Calculated properties

rhombohedral BiFeO3 (R3c) by DFT (r2SCAN) => ρ_calc 8.34 g/cc, energy relative to competing phases 8 meV per atom, cohesive energy (E_coh) 4.57 eV per atom [experiment: density = 8.38 g/cm³ (bulk)]
LaMnO4Rh (P3) by r2SCAN+U (remark: the magnetic order is undecided) => net magnetization 0.1 μB per atom
PbHg2F6 (P321) by DFT (r2SCAN) => shear modulus 22 GPa, E 58 GPa
F7LaRu (P2/c) by r2SCAN+rVV10 => ρ_calc 5.59 g/cc, energy relative to competing phases 26 meV per atom, cohesive energy (E_coh) 4.99 eV per atom
FePt2Re (I4/mmm) by DFT (r2SCAN) (remark: the magnetic order is undecided) => net magnetization 0.7 μB per atom
Mg2NbO6Sc (R3) by DFT (r2SCAN) => net magnetization 0.0 μB per atom
O5RuTi2 (Pmn2_1) by r2SCAN+U => cell volume per atom 11 A^3/atom
Al8Fe4Ho (I4/mmm) by DFT (r2SCAN) (remark: 4f moments left out) => largest atomic magnetic moment 1.99 Bohr magnetons, saturation magnetisation μ_0M_s 0.43 T, Fermi-level spin polarization magnitude 45 %, FM stabilisation energy against the most favourable competing order 4 meV per magnetic atom
CuO5Y3 (R-3) by DFT (r2SCAN) => cell volume per atom 17 A^3/atom
CdCo3S4 (P-43m) by DFT (r2SCAN) => formation energy per atom -0.5 eV per atom
Co2K2Na4O5 (P4_2/mnm) by r2SCAN+U => formation energy per atom -1.4 eV per atom
As2Ba4Te (I-42d) by r2SCAN+rVV10 => net magnetization 0.0 μB per atom
HfPt6Sc (R-3m) by DFT (r2SCAN) => ρ_calc 18.14 g/cc, energy relative to competing phases 28 meV per atom, cohesive energy (E_coh) 6.68 eV per atom, DOS at E_F 0.57 per eV per atom
B4Fe2W (Immm) by r2SCAN with spin-orbit coupling, self-consistent => MAE per unit volume K in r2SCAN with self-consistent spin-orbit coupling 0.70 MJ/m³, E_MCA per magnetic atom (self-consistent r2SCAN+SOC) 0.128 meV
monoclinic AgO by DFT (r2SCAN) => ρ_calc 7.60 g/cc, energy relative to competing phases -34 meV per atom, cohesive energy (E_coh) 3.01 eV per atom [experiment: density = 7.4 g/cm³ (pycnometer)]
Mg3ScSi8W6 (P1) by DFT (r2SCAN) => shear modulus 85 GPa, E 219 GPa
Ti6CuGa (P3m1) by DFT (r2SCAN) => cell volume per atom 16 A^3/atom
MoN5Zr3 (P-1) by r2SCAN+rVV10 => net magnetization 0.0 μB per atom
ordered InAs0.2P0.8 (R3m) by r2SCAN+rVV10 => calculated direct band gap 0.75 eV
Cu4MgO3 (C2/c) by DFT (r2SCAN) => formation energy per atom -1.0 eV per atom
Sr3Ni8B8 (P-1) by PBEsol+DMFT at 600 K with a fixed double counting, paramagnetic => calculated paramagnetic-phase band gap from dynamical mean-field theory 0.0 eV, m*/m_DFT from DMFT 1.17, DMFT electronic specific heat coefficient per formula unit 17.9 mJ/(mol K²), largest instantaneous local magnetic moment along one axis from DMFT 1.05 Bohr magnetons, largest long-lived local moment of the paramagnet along a single axis from dynamical mean-field theory 0.05 Bohr magnetons
ordered BaGe0.5Si0.5P2 (Pbca) by DFT (r2SCAN) => formation energy per atom -0.8 eV per atom
Ga2La5O2 (Ima2) by DFT (r2SCAN) => cell volume per atom 27 A^3/atom
CuMnN (P4/mmm), (001) surface by DFT (r2SCAN) => surface energy per unit area 1.2 J m⁻²